Formula	System	Method	Remark	Result
reaction CH$_{2}$CC* + O* → CHCC* + OH* on the Ru(0001) surface	-	harmonic transition-state theory on rev-vdW-DF2	this method missed its lab check on barriers	200 °C forward rate constant per site at unit coverages, log10(k/s⁻¹) -3.9; 300 °C forward rate constant per site at unit coverages, log10(k/s⁻¹) -0.9; 400 °C forward rate constant per site at unit coverages, log10(k/s⁻¹) 1.2; log10 of the reverse rate coefficient in s⁻¹ per surface site at 300 °C, for unit coverages of the reacting species 4.8
reaction Ta(CH3O)N* → TaN* + CH3O* on N-terminated ε-TaN(10-11)	-	harmonic transition-state theory on RPBE//rev-vdW-DF2	-	log10 of the forward rate constant in s⁻¹ at 200 °C -3.0; log10 of the forward rate constant in s⁻¹ at 300 °C -0.4; log10 of the forward rate constant in s⁻¹ at 400 °C 1.4; log10 of the reverse rate coefficient in s⁻¹ per surface site at 300 °C, for unit coverages of the reacting species 5.3
the reaction Cu(acac)* + H* → Cu* + Hacac* on Al-terminated θ-CuAl2(001)	Hacac: acetylacetone (enol), acac: acetylacetonate	harmonic transition-state theory on r2SCAN+rVV10//rev-vdW-DF2	the same calculation in rev-vdW-DF2 missed its lab check on barriers; the surface itself rearranges	200 °C forward rate constant per site at unit coverages, log10(k/s⁻¹) 0.3; 300 °C forward rate constant per site at unit coverages, log10(k/s⁻¹) 2.6; 400 °C forward rate constant per site at unit coverages, log10(k/s⁻¹) 4.2; log10 of the reverse rate coefficient in s⁻¹ per surface site at 300 °C, for unit coverages of the reacting species 8.5
loss of one H atom from adsorbed CH$_{2}$CHCCH$_{2}$ to the Ir(211) surface, leaving CH$_{2}$CHCCH* and H*	-	harmonic transition-state theory on optB88-vdW//rev-vdW-DF2	the same calculation in rev-vdW-DF2 missed its lab check on barriers	log10 of the forward rate constant in s⁻¹ at 200 °C 7.1; log10 of the forward rate constant in s⁻¹ at 300 °C 8.1; log10 of the forward rate constant in s⁻¹ at 400 °C 8.8; log10 of the reverse rate coefficient in s⁻¹ per surface site at 300 °C, for unit coverages of the reacting species 4.2
dissociation of adsorbed SiH$_{2}$I$_{2}$ into adsorbed SiHI$_{2}$ and H on the Co/Si-terminated CoSi$_{2}$(110) surface	-	harmonic transition-state theory on rev-vdW-DF2	this method missed its lab check on barriers; it probably has a faster way to split; no saddle was found on the path	log10 of the forward rate constant in s⁻¹ at 200 °C 10.8; log10 of the forward rate constant in s⁻¹ at 300 °C 11.3; log10 of the forward rate constant in s⁻¹ at 400 °C 11.7; log10 of the reverse rate coefficient in s⁻¹ per surface site at 300 °C, for unit coverages of the reacting species 3.3; log10 of the fraction of gas-phase collisions with the surface that lead to reaction at 300 °C 0.0
the reaction Si3H8* → SiH3SiH2* + SiH3* on Si-terminated IrSi(011) (axes b < a < c)	-	harmonic transition-state theory on optB88-vdW//rev-vdW-DF2	the same calculation in rev-vdW-DF2 missed its lab check on barriers; it probably has a faster way to split; only an estimate, as no saddle converged	log10 of the forward rate constant in s⁻¹ at 200 °C 8.6; log10 of the forward rate constant in s⁻¹ at 300 °C 9.1; log10 of the forward rate constant in s⁻¹ at 400 °C 9.4; log10 of the fraction of gas-phase collisions with the surface that lead to reaction at 300 °C -2.4
reaction ZrCp2* → Zr(Cp)* + (Cp)* on Si-terminated ZrSi2(021) (axes c < a < b)	-	harmonic transition-state theory on rev-vdW-DF2	this method missed its lab check on barriers; DFT didn't follow the whole path	log10 of the forward rate constant in s⁻¹ at 200 °C 0.7; log10 of the forward rate constant in s⁻¹ at 300 °C 3.0; log10 of the forward rate constant in s⁻¹ at 400 °C 4.6; log10 of the reverse rate coefficient in s⁻¹ per surface site at 300 °C, for unit coverages of the reacting species 0.3
dissociation of adsorbed CH$_{3}$C(CH)CH$_{2}$ into adsorbed CH$_{3}$C(CH)CH and H on the Al/Sc-terminated Al$_{3}$Sc(111) surface	-	harmonic transition-state theory on optB88-vdW//rev-vdW-DF2	the same calculation in rev-vdW-DF2 missed its lab check on barriers	log10 of the forward rate constant in s⁻¹ at 200 °C 9.3; log10 of the forward rate constant in s⁻¹ at 300 °C 10.0; log10 of the forward rate constant in s⁻¹ at 400 °C 10.5; log10 of the reverse rate coefficient in s⁻¹ per surface site at 300 °C, for unit coverages of the reacting species 4.8
dissociation of adsorbed CHOH into adsorbed COH and H on the N/Ti-terminated TiN(100) surface	-	harmonic transition-state theory on r2SCAN+rVV10//rev-vdW-DF2	the same calculation in rev-vdW-DF2 missed its lab check on barriers	log10 of the forward rate constant in s⁻¹ at 200 °C 1.3; log10 of the forward rate constant in s⁻¹ at 300 °C 3.5; log10 of the forward rate constant in s⁻¹ at 400 °C 5.0; log10 of the reverse rate coefficient in s⁻¹ per surface site at 300 °C, for unit coverages of the reacting species 10.0
loss of one H atom from adsorbed HCOOH to the Rh(211) surface, leaving COOH* and H*	-	harmonic transition-state theory on optB88-vdW//rev-vdW-DF2	the same calculation in rev-vdW-DF2 missed its lab check on barriers	log10 of the forward rate constant in s⁻¹ at 200 °C 10.8; log10 of the forward rate constant in s⁻¹ at 300 °C 11.0; log10 of the forward rate constant in s⁻¹ at 400 °C 11.2; log10 of the reverse rate coefficient in s⁻¹ per surface site at 300 °C, for unit coverages of the reacting species 6.2; log10 of the fraction of gas-phase collisions with the surface that lead to reaction at 300 °C 0.0
reaction SiH2SiH2* → 2 SiH2* on Si-terminated C49-TiSi2(021) (axes a < c < b)	-	harmonic transition-state theory on r2SCAN+rVV10//rev-vdW-DF2	the same calculation in rev-vdW-DF2 missed its lab check on barriers; the saddle has no imaginary mode on a rigid slab; an earlier saddle may be higher	log10 of the forward rate constant in s⁻¹ at 200 °C 4.1; log10 of the forward rate constant in s⁻¹ at 300 °C 5.7; log10 of the forward rate constant in s⁻¹ at 400 °C 6.8; log10 of the reverse rate coefficient in s⁻¹ per surface site at 300 °C, for unit coverages of the reacting species 8.4
the reaction OH* → H* + O* on Si-terminated PtSi(011) (axes b < a < c)	-	harmonic transition-state theory on RPBE//rev-vdW-DF2	-	log10 of the forward rate constant in s⁻¹ at 200 °C -3.5; log10 of the forward rate constant in s⁻¹ at 300 °C -0.7; log10 of the forward rate constant in s⁻¹ at 400 °C 1.2
hydrogen atom transfer from adsorbed AlH(N(CH$_{3}$)$_{3}$) to the W(110) surface leaving adsorbed Al(N(CH$_{3}$)$_{3}$)	-	harmonic transition-state theory on rev-vdW-DF2	this method missed its lab check on barriers	log10 of the forward rate constant in s⁻¹ at 200 °C 12.6; log10 of the forward rate constant in s⁻¹ at 300 °C 12.7; log10 of the forward rate constant in s⁻¹ at 400 °C 12.8; log10 of the reverse rate coefficient in s⁻¹ per surface site at 300 °C, for unit coverages of the reacting species 11.1
dissociation of adsorbed AlHCl into adsorbed AlH and Cl on the Al/Ir-terminated IrAl(110) surface	-	harmonic transition-state theory on rev-vdW-DF2	this method missed its lab check on barriers; a bond is so stretched that an adsorbate may be little more than its pieces	log10 of the forward rate constant in s⁻¹ at 200 °C 0.6; log10 of the forward rate constant in s⁻¹ at 300 °C 2.6; log10 of the forward rate constant in s⁻¹ at 400 °C 4.1
reaction NiO(Cp)* → NiO* + (Cp)* on Ni(111)	-	harmonic transition-state theory on RPBE//rev-vdW-DF2	-	log10 of the forward rate constant in s⁻¹ at 200 °C 6.5; log10 of the forward rate constant in s⁻¹ at 300 °C 7.6; log10 of the forward rate constant in s⁻¹ at 400 °C 8.4; log10 of the reverse rate coefficient in s⁻¹ per surface site at 300 °C, for unit coverages of the reacting species 9.5
dissociation of adsorbed SiF$_{2}$ into SiF* and F* on Si-terminated TaSi$_{2}$(10-12)	-	harmonic transition-state theory on optB88-vdW//rev-vdW-DF2	the same calculation in rev-vdW-DF2 missed its lab check on barriers; the surface itself rearranges	log10 of the forward rate constant in s⁻¹ at 200 °C 7.1; log10 of the forward rate constant in s⁻¹ at 300 °C 7.9; log10 of the forward rate constant in s⁻¹ at 400 °C 8.5; log10 of the reverse rate coefficient in s⁻¹ per surface site at 300 °C, for unit coverages of the reacting species 7.8; log10 of the fraction of gas-phase collisions with the surface that lead to reaction at 300 °C 0.0
loss of one I atom from adsorbed SiI$_{3}$ to the Mo(110) surface, leaving SiI$_{2}$* and I*	-	harmonic transition-state theory on r2SCAN+rVV10//rev-vdW-DF2	the same calculation in rev-vdW-DF2 missed its lab check on barriers; a reactant or product has no intact minimum; further bonds break past the saddle	log10 of the forward rate constant in s⁻¹ at 200 °C 12.0; log10 of the forward rate constant in s⁻¹ at 300 °C 12.1; log10 of the forward rate constant in s⁻¹ at 400 °C 12.1
the reaction MoF6* + SiI3* → MoF5* + SiFI3* on Si-terminated tetragonal MoSi2(112)	-	harmonic transition-state theory on r2SCAN+rVV10//rev-vdW-DF2	the same calculation in rev-vdW-DF2 missed its lab check on barriers; only an estimate, as no saddle converged; further bonds break past the saddle	200 °C forward rate constant per site at unit coverages, log10(k/s⁻¹) -3.4; 300 °C forward rate constant per site at unit coverages, log10(k/s⁻¹) -0.6; 400 °C forward rate constant per site at unit coverages, log10(k/s⁻¹) 1.3
dissociation of adsorbed CH$_{3}$CH$_{2}$CH$_{2}$C into adsorbed CH$_{3}$CH$_{2}$CHC and H on the Ni/Si-terminated NiSi(111) surface	-	harmonic transition-state theory on RPBE//rev-vdW-DF2	-	log10 of the forward rate constant in s⁻¹ at 200 °C 4.8; log10 of the forward rate constant in s⁻¹ at 300 °C 6.2; log10 of the forward rate constant in s⁻¹ at 400 °C 7.2; log10 of the reverse rate coefficient in s⁻¹ per surface site at 300 °C, for unit coverages of the reacting species 4.4
elementary step CHCC* + * → CH* + C2* on Si-terminated NbSi$_{2}$(10-12)	-	harmonic transition-state theory on rev-vdW-DF2	this method missed its lab check on barriers; the surface itself rearranges	log10 of the forward rate constant in s⁻¹ at 200 °C -1.5; log10 of the forward rate constant in s⁻¹ at 300 °C 1.0; log10 of the forward rate constant in s⁻¹ at 400 °C 2.7
the reaction MoOCl4* + SiH3* → MoOCl3* + SiH3Cl* on Si-terminated Mo5Si3(110)	-	harmonic transition-state theory on optB88-vdW//rev-vdW-DF2	the same calculation in rev-vdW-DF2 missed its lab check on barriers; further bonds break past the saddle	200 °C forward rate constant per site at unit coverages, log10(k/s⁻¹) -2.9; 300 °C forward rate constant per site at unit coverages, log10(k/s⁻¹) -0.1; 400 °C forward rate constant per site at unit coverages, log10(k/s⁻¹) 2.0
reaction MoH2Cp2* → MoHCp2* + H* on Si-terminated Mo3Si(110)	-	harmonic transition-state theory on rev-vdW-DF2	this method missed its lab check on barriers	log10 of the forward rate constant in s⁻¹ at 200 °C 9.8; log10 of the forward rate constant in s⁻¹ at 300 °C 10.5; log10 of the forward rate constant in s⁻¹ at 400 °C 11.1; log10 of the reverse rate coefficient in s⁻¹ per surface site at 300 °C, for unit coverages of the reacting species 10.3; log10 of the fraction of gas-phase collisions with the surface that lead to reaction at 300 °C 0.0
elementary step CH$_{2}$NH$_{2}$* + * → CH$_{2}$* + NH$_{2}$* on Al-terminated RuAl(100)	-	harmonic transition-state theory on optB88-vdW//rev-vdW-DF2	the same calculation in rev-vdW-DF2 missed its lab check on barriers; a stray imaginary mode, so a lower structure may lie near	log10 of the forward rate constant in s⁻¹ at 200 °C 3.1; log10 of the forward rate constant in s⁻¹ at 300 °C 5.3; log10 of the forward rate constant in s⁻¹ at 400 °C 6.9; log10 of the reverse rate coefficient in s⁻¹ per surface site at 300 °C, for unit coverages of the reacting species 1.9
the reaction Ta(C2H5)F4* → TaF4* + C2H5* on Al-terminated Al3Ta(110)	-	harmonic transition-state theory on RPBE//rev-vdW-DF2	the saddle has no imaginary mode on a rigid slab; the saddle is mainly another motion than the bond's breaking	log10 of the forward rate constant in s⁻¹ at 200 °C 9.9; log10 of the forward rate constant in s⁻¹ at 300 °C 10.4; log10 of the forward rate constant in s⁻¹ at 400 °C 10.8; log10 of the reverse rate coefficient in s⁻¹ per surface site at 300 °C, for unit coverages of the reacting species 5.9